PBE+D3(BJ) run on SnMgO2 in P21/m finished: hole effective mass (harmonic mean over directions) = 1.115 m0
PBEsol run on rhombohedral LiCu₃O₂ in R3̄m, No. 166, 2.5 GPa finished: hole effective mass (harmonic mean over directions) = 0.459 m0